{"formula": "O₂ adsorbed on silanol-terminated α-cristobalite SiO₂(101), 4.9 single (non-geminal) silanols per nm²", "case": "intact molecule, surface coverage 0.61 nm^-2", "xc": "rev-vdW-DF2//r²SCAN+rVV10", "remark": "the same calculation in r2SCAN+rVV10 missed its lab check", "adsorption energy (negative if bound) [eV]": -0.12}